Computed values

Q: What does DFT (r2SCAN) give for V3Al2 (P4/mbm) (at 10 GPa)?
A: The electronic density of states near the Fermi level (within about 0.2 eV) is 0.472 states/eV per atom.

Q: What does rSCAN give for tetragonal Ir<sub>5</sub>GaAl<sub>4</sub> (P4/mmm) (+4.5% shear strain between [110] and [001])?
A: The electronic density of states near the Fermi level (within about 0.2 eV) is 0.286 states/eV per atom, the E(ε) − E(0) is 10.47 meV per atom and the τ<sub>shear</sub> is 5.537 GPa.

Q: What does DFT (LDA) give for rhombohedral Hf<sub>2</sub>BiAs (R-3m)?
A: The electronic density of states near the Fermi level (within about 0.2 eV) is 0.409 states/eV per atom and the average electron speed at the Fermi level is 4.149 10⁵ m/s.

Q: What does LDA+SOC give for AlB2-type YSi<sub>2</sub> (-1% uniaxial strain along [0001])?
A: The electronic density of states near the Fermi level (within about 0.2 eV) is 0.583 states/eV per atom and the average electron speed at the Fermi level is 6.988 10⁵ m/s.

Q: What does r2SCAN+SOC give for monoclinic Ta<sub>2</sub>IrAl<sub>5</sub> (C2/m) (+1.2% uniaxial strain along [010])?
A: The electronic density of states near the Fermi level (within about 0.2 eV) is 0.487 states/eV per atom.

Q: What does hybrid DFT (HSE06) give for tetragonal Ag<sub>5</sub>GaAs (P4/mmm)?
A: The electronic density of states near the Fermi level (within about 0.2 eV) is 0.261 states/eV per atom.

Q: What does OFR2 give for HgCu7 (Fm-3m)?
A: The electronic density of states near the Fermi level (within about 0.2 eV) is 0.309 states/eV per atom.

Task: estimate the DFT (r2SCAN) result for orthorhombic MoRh<sub>2</sub>Pt (Pmm2).
Answer: electronic density of states near the Fermi level (within about 0.2 eV) 1.018 states/eV per atom and average electron speed at the Fermi level 3.615 10⁵ m/s

Task: estimate the MS-PBEl result for monoclinic Mg<sub>2</sub>ZrVN<sub>4</sub> (P2/m).
Answer: electronic density of states near the Fermi level (within about 0.2 eV) 0.368 states/eV per atom

Task: estimate the DFT (LDA) result for epsilon-Cu<sub>3</sub>Sn (Pmmn) (+1.5% shear strain between [010] and [100]).
Answer: electronic density of states near the Fermi level (within about 0.2 eV) 0.264 states/eV per atom

Task: estimate the mBEEF result for tetragonal TiPtAl<sub>2</sub> (P4/mmm).
Answer: electronic density of states near the Fermi level (within about 0.2 eV) 0.342 states/eV per atom and average electron speed at the Fermi level 4.441 10⁵ m/s

Task: estimate the SCAN result for tetragonal WPt<sub>7</sub> (I4/mmm).
Answer: electronic density of states near the Fermi level (within about 0.2 eV) 1.010 states/eV per atom

Task: estimate the DFT (PBEsol) result for orthorhombic Hf<sub>5</sub>ZrGa<sub>2</sub>O<sub>2</sub> (Amm2).
Answer: electronic density of states near the Fermi level (within about 0.2 eV) 0.491 states/eV per atom

Q: What does DFT (PBEsol) give for CdWN2 (P63/mmc)?
A: The electronic density of states near the Fermi level (within about 0.2 eV) is 0.122 states/eV per atom, the G<sub>VRH</sub> is 75.88 GPa, the modulus of elasticity (Hill average) is 203.0 GPa, the elastic stiffness coefficient c<sub>11</sub> is 475.9 GPa, the elastic stiffness coefficient c<sub>12</sub> is 170.8 GPa and the elastic stiffness coefficient c<sub>13</sub> is 95.90 GPa.

Task: estimate the DFT (r2SCAN) result for tetragonal TiVSi (P4/nmm).
Answer: electronic density of states near the Fermi level (within about 0.2 eV) 0.521 states/eV per atom

Task: estimate the hybrid DFT (HSE06) result for orthorhombic MgRh<sub>4</sub>Al<sub>3</sub> (Cmmm).
Answer: electronic density of states near the Fermi level (within about 0.2 eV) 0.129 states/eV per atom

Q: What does DFT (r2SCAN) give for VGaO2 (R-3m)?
A: The electronic density of states near the Fermi level (within about 0.2 eV) is 0.650 states/eV per atom and the average electron speed at the Fermi level is 3.039 10⁵ m/s.

Task: estimate the DFT (PBEsol) result for hexagonal MnAl<sub>6</sub>Sn<sub>2</sub> (P-62m).
Answer: electronic density of states near the Fermi level (within about 0.2 eV) 0.300 states/eV per atom, degree of spin polarisation around E<sub>F</sub> 2.59 %, maximum local spin moment 0.632 μ_B, MAE (positive for easy axis) 0.001 meV per atom, magnetocrystalline anisotropy energy per unit volume (positive values favor an easy axis) 0.011 MJ/m³ and element-resolved orbital moment for the most magnetic element 0.002 μ_B

Task: estimate the HISS result for trigonal Ti<sub>2</sub>Ni<sub>4</sub>ZnAl (P-3m1) (-2.4% uniaxial strain along [1-100]).
Answer: electronic density of states near the Fermi level (within about 0.2 eV) 0.563 states/eV per atom, E(ε) − E(0) 3.583 meV per atom and uniaxial stress (tension positive) -4.012 GPa

Q: What does DFT (LDA) give for tetragonal CuAuSn (I4/mmm) (+1% biaxial strain in the (001) plane)?
A: The electronic density of states near the Fermi level (within about 0.2 eV) is 0.284 states/eV per atom, the E(ε) − E(0) is 1.268 meV per atom and the avg. in-plane stress (+ = tension) is 1.091 GPa.

Q: What does PBEsol+D3(BJ) give for monoclinic PbHg<sub>4</sub>Se<sub>2</sub>Te<sub>3</sub> (C2/m)?
A: The electronic density of states near the Fermi level (within about 0.2 eV) is 0.394 states/eV per atom.

Q: What does DFT (LDA) give for purple plague (AuAl<sub>2</sub>) (+1% uniaxial strain along [110])?
A: The electronic density of states near the Fermi level (within about 0.2 eV) is 0.294 states/eV per atom and the average electron speed at the Fermi level is 11.31 10⁵ m/s.

Q: What does PBEsol+SOC give for tetragonal Pd<sub>3</sub>NiZn<sub>2</sub> (P4/mmm)?
A: The electronic density of states near the Fermi level (within about 0.2 eV) is 0.709 states/eV per atom, the maximum local spin moment is 0.481 μ_B and the magnitude of the largest atomic orbital magnetic moment is 0.078 μ_B.

Q: What does AM05 give for hexagonal Nb<sub>6</sub>FeSb<sub>2</sub> (P-62m)?
A: The electronic density of states near the Fermi level (within about 0.2 eV) is 0.738 states/eV per atom.

Task: estimate the optB86b-vdW result for tetragonal URhGa<sub>5</sub> (P4/mmm).
Answer: electronic density of states near the Fermi level (within about 0.2 eV) 0.627 states/eV per atom

Q: What does DFT (PBEsol) give for trigonal Ti<sub>2</sub>CoPt<sub>2</sub>Si<sub>4</sub> (P-3m1)?
A: The electronic density of states near the Fermi level (within about 0.2 eV) is 0.562 states/eV per atom, the G<sub>VRH</sub> is 51.51 GPa, the modulus of elasticity (Hill average) is 140.5 GPa, the elastic stiffness coefficient c<sub>11</sub> is 262.7 GPa, the elastic stiffness coefficient c<sub>12</sub> is 138.2 GPa and the elastic stiffness coefficient c<sub>13</sub> is 125.0 GPa.

Task: estimate the DFT (r2SCAN) result for monoclinic Nb<sub>2</sub>As<sub>2</sub>P (Cm).
Answer: electronic density of states near the Fermi level (within about 0.2 eV) 0.629 states/eV per atom

Task: estimate the DFT (PBEsol) result for cubic MgLuCu<sub>2</sub> (Fm-3m).
Answer: electronic density of states near the Fermi level (within about 0.2 eV) 0.678 states/eV per atom and average electron speed at the Fermi level 5.370 10⁵ m/s

Q: What does DFT (LDA) give for hexagonal Cu<sub>6</sub>In<sub>2</sub>BiSb (P-6m2) (remark: doubtful: the k-mesh, or the interpolation on it, may be too coarse)?
A: The electronic density of states near the Fermi level (within about 0.2 eV) is 0.407 states/eV per atom.

Q: What does HISS give for monoclinic HfCr<sub>3</sub>C<sub>2</sub>N<sub>2</sub> (C2/m)?
A: The electronic density of states near the Fermi level (within about 0.2 eV) is 0.125 states/eV per atom.

Task: estimate the rev-vdW-DF2 result for tetragonal Sc<sub>4</sub>RuCo (I422) (at 4 GPa).
Answer: electronic density of states near the Fermi level (within about 0.2 eV) 1.038 states/eV per atom

Task: estimate the DFT (LDA) result for PtS2 (Pnnm).
Answer: electronic density of states near the Fermi level (within about 0.2 eV) 0.459 states/eV per atom